W2C (P-31m), lanthanum substitutional on tungsten by r²SCAN (remark: not checked against measurements) => solution energy of La relative to bulk La and bulk W 3.19 eV
H_i in a-In-W-O (In:W = 5:1), q = +1, O–H group with O–In = 2.16, 2.20, 2.25 Å and H···O = 1.56 Å to the next O by r²SCAN (remark: a learned potential made the glass; this method's wavenumbers just missed their lab check) => harmonic ν(O-H) 2916 cm^-1, O-H bond length 1.005 angstrom, Bader charge of H 0.65 e
CeO2 (Fm-3m), cleavage fracture on (311) planes, fluorite structure, cleaved between atomic layers 0.82 Å apart, both surfaces O-terminated by r²SCAN => rigid decohesion energy at an opening of 1.05 Å 2.691 J m⁻², rigid decohesion energy at an opening of 1.4 Å 3.538 J m⁻², rigid decohesion energy at an opening of 1.9 Å 4.384 J m⁻², rigid decohesion energy at an opening of 2.6 Å 5.038 J m⁻², rigid decohesion energy at an opening of 3.6 Å 5.419 J m⁻², ideal work of separation (rigid, fully separated) 5.611 J m⁻²
tetragonal GeO2, complex of an arsenic substitutional on germanium and a germanium vacancy defect, charge -2, spin 1/2, about C1 symmetry, nucleus: Ge with 6 O at 1.87 to 1.92 Å, 1.92 Å from the atom with the most spin by r2SCAN on HSE06 geometries => germanium-73 quadrupole coupling constant (QCC) 11.6 MHz, integrated spin magnetization in the atom's Voronoi volume -0.009 electrons
atomic O on (CH3)3CN-precovered Mo(321) (3.0 (CH3)3CN/nm²), 1.67 nm² surface supercell by RPBE//rev-vdW-DF2 (remark: the same calculation in rev-vdW-DF2 missed its lab check on clean surfaces; the layer has a lower arrangement that the search missed; the search may have missed a lower arrangement of the layer) => formation energy w.r.t. H2O(g) + H2(g) -1.27 eV
Al on Ga's site near the interface of amorphous HfO2 on amorphous InGa3Zn2O8, 0.6 Å into the amorphous InGa3Zn2O8 from interface 2, at a site bonded to 4 O, Fermi level at the VBM of amorphous InGa3Zn2O8, against fcc Al and α-Ga by HISS (remark: one site in one model; a hybrid's energy for a metal is a doubtful reference; not checked against measurements) => formation energy of the defect with charge q = 0 -2.88 eV
gas-phase formation of SiH2ISiHCl2 and HI from SiH2I2 and SiH2Cl2 by silylation by transition-state theory with Eckart tunneling on PBE0-D3(BJ)//ωB97X-D3(BJ) (remark: not checked against measurements) => common logarithm of the high-pressure limiting rate coefficient in cm³ molecule⁻¹ s⁻¹ at 100 °C -40.4, common logarithm of the high-pressure limiting rate coefficient in cm³ molecule⁻¹ s⁻¹ at 200 °C -34.9, common logarithm of the high-pressure limiting rate coefficient in cm³ molecule⁻¹ s⁻¹ at 300 °C -31.3, common logarithm of the high-pressure limiting rate coefficient in cm³ molecule⁻¹ s⁻¹ at 400 °C -28.8
w-Zn0.67Mg0.33O with 8.33% S on the anion sublattice, fully relaxed, single Zn32Mg16O44S4 SQS by r2SCAN+rVV10 (remark: not checked against measurements) => basal-plane static dielectric constant at fixed strain 7.56, εzz (static, z ∥ c) at constant strain 8.62
HfZrO4 (Pc), complex of a gallium substitutional on hafnium and an yttrium substitutional on zirconium, polar orthorhombic phase, Hf and Zr in alternate (001) planes, charge -1, spin 1/2, about C1 symmetry, nucleus: Hf with 7 O at 2.03 to 2.28 Å, 4.58 Å from the atom with the most spin by HSE (remark: this charge is never the stable one) => integrated spin magnetization in the atom's Voronoi volume 0.001 electrons, p-projected spin magnetization within the atom's PAW sphere 0.001 electrons
TeO2 glass, reaction Te-O + NH3 → Te-NH2 + H-O of one molecule with one Te-O bond, at the transition state, at one 2.12 Å Te–O bond picked for a low product, with the attacked Te bonded to 4 O, and the leaving O to 2 Te at 141° to the bond by r2SCAN+rVV10 (remark: a learned potential made the glass; the highest of 2 saddles) => distance of the departing oxygen atom from the attacked tellurium atom 2.68 angstrom, distance between the attacked Te and the N of the molecule 2.49 angstrom, distance between the N of the molecule and the transferred H 1.01 angstrom, distance between the leaving O and the transferred H 2.13 angstrom
aqueous cleavage of the Ge-Si bond of Ge(OH)-Si at a corner of a ten-atom cage cut from silicon and capped with H, as on a (111) face, with Si elsewhere (a cluster model of SiGe) by HF2⁻, explicit solvation by 3 extra waters, 1 molar etchant, direct channel, not via an adduct by r2SCAN-D4/SMD//B3LYP-D4 (remark: this method missed its lab check; a lower path may exist; ωB97M-V's barriers for Ge and SiGe are far above those from measured etch rates) => maximum Gibbs energy rise from the reactants or any minimum to a later transition state at 25 °C 134.5 kJ/mol, log10(k_Eyring/s⁻¹) per bond at 25 °C with 1 mol/L etchant -10.8
monoclinic ZrO2, space group P21/c, polar-phase (011) in-plane lattice, ε∥ = -3%, this phase in its lowest-energy epitaxial orientation by r2SCAN+rVV10 (remark: not checked against measurements) => energy difference from the polar Pca2_1 film, E − E_film(Pca2_1) -84.4 meV per formula unit